Calculated properties

When C-on-Si substitution at the tetragonal-MoSi2(110)/Ti(0001) coincidence interface (solute coverage 1 atom per 0.71 nm², 4:9 coincidence cell, 0.1° rotation, Ti strained 2.8% and 2.5%) is calculated with DFT (r2SCAN) (remark: not checked against measurements; an idealized interface, with no sites tried inside the Ti; a lower structure may exist; a lower, rearranged form isn't counted; the conductor would break within itself first), the surface segregation energy (bulk MoSi2 substitutional site → Ti fracture face, negative if segregation is favored) is -3.33 eV.

We ran DFT (r2SCAN) on P substituting for Mo at the coincidence interface of tetragonal MoSi2(110) with N-terminated WC-type TaN(0001) (areal solute density 1/0.71 nm⁻², commensurate 4:9 surface cells, θ = 0.1°, ε(TaN) = 2.8%, 2.5%) (remark: not checked against measurements; an idealized interface, with no sites tried inside the TaN; the host has moments that may be an artifact; the fracture surfaces are metastable) and found that its free-surface segregation energy E_seg^FS (solute on the TaN fracture surface, referenced to a substitutional site in bulk MoSi2, negative if bound) is -7.50 eV.

We ran DFT (r2SCAN) on S substituting for Si at the coincidence interface of tetragonal MoSi2(110) with β-Si3N4(0001) (one solute atom per 0.53 nm², matched at 3:1 surface cells, rotated by 29.9°, Si3N4 strained by 3.1% and 2.8%) (remark: not checked against measurements; an idealized interface, with no sites tried inside the Si3N4; the fracture surfaces are metastable) and found that its E_FS^seg, bulk MoSi2 substitutional site to MoSi2 fracture surface (negative if bound) is -1.62 eV.

We ran DFT (r2SCAN) on Si substituting for Mo at the coincidence interface of tetragonal MoSi2(110) with Si-terminated 3C-SiC(111) (one antisite atom per 0.71 nm², matched at 4:9 surface cells, rotated by 0.1°, SiC strained by -2% and -2.3%) (remark: not checked against measurements; an idealized interface, with no sites tried inside the SiC) and found that its free-surface segregation energy of an antisite atom from a substitutional site in bulk MoSi2 to the MoSi2 fracture surface (negative if bound) is -4.32 eV.

When As-on-Si substitution at the tetragonal-MoSi2(110)/Ru(0001) coincidence interface (solute coverage 1 atom per 1.24 nm², 7:19 coincidence cell, 4.2° rotation, Ru strained 1.6% and 1.3%) is calculated with DFT (r2SCAN) (remark: not checked against measurements; an idealized interface, with no sites tried inside the Ru; the conductor would break within itself first), the surface segregation energy (bulk MoSi2 substitutional site → Ru fracture face, negative if segregation is favored) is -1.96 eV.